First-principles data

Sr2NiNbO6 [Fm-3m, no. 225] by r2SCAN (remark: the magnetic order is undecided) -> magnetic moment 0.00 μB per atom
SrAu2Se2 [I4_1/amd, no. 141] by r2SCAN+rVV10 -> density 8.13 g cm⁻³, E_hull (compound itself excluded from the hull) 64 meV per atom, cohesive energy Ec 3.92 eV per atom